Computed values

Task: estimate the PBEsol on HSE06 geometries result for a pair made of a tantalum-on-hafnium substitution and a strontium-on-hafnium substitution (TaHf–SrHf) in baddeleyite-type HfO$_2$ (0 charge state, S = 1/2, symmetry close to C1).
Answer: total net spin on hafnium atoms -0.01 electrons, total net spin on oxygen atoms 1.00 electrons, total net spin on strontium atoms 0.02 electrons and total net spin on tantalum atoms 0.00 electrons

Task: estimate the PBEsol on HSE06 geometries result for a pair made of an yttrium-on-hafnium substitution and a strontium-on-hafnium substitution (YHf–SrHf) in HfO$_4$Zr (Pc) (spin-1/2 center of approximate C1 symmetry in the 0 charge state, polar o-phase, Hf and Zr ordered on alternate (001) planes) (remark: a lower, rearranged state exists).
Answer: total net spin on hafnium atoms -0.01 electrons, total net spin on oxygen atoms 1.03 electrons, total net spin on strontium atoms 0.00 electrons, total net spin on yttrium atoms 0.00 electrons and total net spin on zirconium atoms -0.02 electrons